crystal, case, theory, remark, harmonic wavenumber of the guest with the glass held still (highest mode) [cm-1], harmonic wavenumber of the guest with the glass held still (2nd highest mode) [cm-1]
"amorphous SiO2 of ordinary density, built by bond switching", "one Ne atom, at one cell's lowest site, centred 3.04 Å from the nearest atom of the undisturbed glass, closest contact Ne to O 3.05 Å, at rest", r²SCAN+rVV10, the glass is a bond-switching model, 70, 40